Computed values

Compound & Symmetry & Case & Theory & Remark & Result & lab value \\
\hline
K$_{2}$CeAcO$_{4}$ & No. 10 & - & r2SCAN+U & - & volume 19 Å³ per atom & - \\
TlSbSe$_{2}$ & No. 11 & Sb-121 Moessbauer spectrometry & r2SCAN+rVV10 & - & mean isomer shift against InSb -5.79 mm/s & - \\
C7H19IN2 & P21 & - & r2SCAN+rVV10 & - & electrons per atom (filled shells, C 2p) 3.1; band centre from the valence band top (filled shells, C 2p) -4.78 eV; electrons per atom (filled shells, H 1s) 0.7; band centre from the valence band top (filled shells, H 1s) -5.43 eV; electrons per atom (filled shells, N 2p) 4.0; band centre from the valence band top (filled shells, N 2p) -6.01 eV & - \\
C$_{8}$H$_{6}$N$_{4}$O$_{8}$ & No. 14 & - & r2SCAN+rVV10 & - & distance to the next valence band 0.00 eV & - \\
CdInAlCl$_{6}$ & No. 149 & - & r2SCAN+rVV10 & - & electron density of states mass 0.67 m_e; effective density of conduction states at 300 K 1.4e+19 per cm³; distance to the next conduction band 0.62 eV; hole mass 0.79 m_e; hole density of states mass 1.3 m_e; effective density of valence states at 300 K 3.6e+19 per cm³ & - \\
Cs$_{2}$CeSm$_{2}$S$_{6}$ & No. 12 & - & r2SCAN+rVV10 shifted to the HSE06 gap & 4f levels left out & theoretical onset above band gap 0.14 eV; onset of direct absorption at 10 per μm 2.80 eV; direct absorption at 589 nm 0.00 per μm; efficiency of an ideal solar cell 0.5 μm thick by direct absorption 9.4 % & - \\
Ni$_{8}$SnAs$_{2}$ & No. 2 & - & r2SCAN & - & field gradient Vzz (Sn) 18.1 ×10²¹ V/m²; field gradient's asymmetry (Sn) 0.19; field gradient Vzz (As) -7.88 ×10²¹ V/m²; field gradient's asymmetry (As) 0.65; quadrupole coupling size (As) 59.2 MHz; highest NQR line (As) 31.6 MHz & - \\
K$_{4}$HCl$_{3}$ & No. 65 & - & r2SCAN+rVV10 & - & theoretical least direct gap 4.61 eV & - \\
MgCrP$_{2}$O$_{7}$ & No. 5 & - & r2SCAN+U & - & mean spins with what they induce (Cr) 4 μB & - \\
SrNiOS & P4/nmm & - & r2SCAN & - & energy above hull 210 meV/atom; cohesive energy 4.68 eV/atom; density 4.69 g/cm³ & - \\
EuZn$_{5}$ & No. 191 & - & r2SCAN & - & energy of formation -0.3 eV per atom & - \\
Cs2Hg2ThI6 & C2/m & - & r2SCAN+rVV10 & - & volume 47 Å³ per atom & - \\
Lu$_{7}$Te & No. 63 & - & r2SCAN & - & states at Fermi level with spin-orbit coupling 1.02 per eV per atom & - \\
RbCdAuS$_{2}$ & No. 54 & - & r2SCAN+rVV10 & - & distance to the next valence band 0.21 eV & - \\
FePt$_{2}$ & No. 194 & - & r2SCAN & - & net moment 1.4 μB per atom & - \\
Sr$_{2}$RhPdSn$_{4}$ & No. 38 & - & r2SCAN & - & unscreened plasma energy of free electrons 4.50 eV; least unscreened plasma energy over polarisations 3.84 eV; lowest plasmon 12.75 eV; sunlight absorbed by an opaque piece 46 %; daylight through a 10 nm film 36 %; width of hyperbolic range 0.00 eV & - \\
C$_{17}$H$_{13}$BrN$_{4}$O$_{2}$S & No. 2 & - & r2SCAN+rVV10 & - & electron density of states mass 5.4 m_e; effective density of conduction states at 300 K 3.1e+20 per cm³; distance to the next conduction band 0.20 eV; hole mass 9.6 m_e; hole density of states mass 5.9 m_e; effective density of valence states at 300 K 3.6e+20 per cm³ & - \\
Ag6Au3In2 & C2/m & - & r2SCAN & - & resistivity times mean free path along worst axis 13.3 ×10⁻¹⁶ Ω m² & - \\
Cs$_{2}$KIrO$_{6}$ & No. 225 & - & r2SCAN & - & theoretical least direct gap 0.76 eV; theoretical band gap with spin-orbit coupling 0.68 eV & - \\
C10H22N4S2 & P21/c & - & r2SCAN+rVV10 & - & field gradient Vzz (S) 21.0 ×10²¹ V/m²; field gradient's asymmetry (S) 0.03; quadrupole coupling size (S) 35.3 MHz; highest NQR line (S) 17.6 MHz & - \\
SrAg$_{2}$InSn & No. 44 & - & r2SCAN & - & states at Fermi level with spin-orbit coupling 0.40 per eV per atom & - \\
CoFeAlO4 & P41 & - & r2SCAN+U & - & magnetisation 1.32 T & CoFeAlO4 (spinel, Fd-3m): saturation moment per atom 0.133 μB (0 K) \\
C$_{4}$H$_{2}$N$_{3}$S$_{2}$ & No. 2 & - & r2SCAN+rVV10 & - & electrons per atom (filled shells, S 3p) 3.3; band centre from the valence band top (filled shells, S 3p) -5.21 eV & - \\
Ca$_{3}$Rh$_{4}$In$_{4}$ & No. 217 & - & r2SCAN & - & field gradient Vzz (In) -17.5 ×10²¹ V/m²; field gradient's asymmetry (In) 0.00; quadrupole coupling size (In) 327 MHz; highest NQR line (In) 54.5 MHz & - \\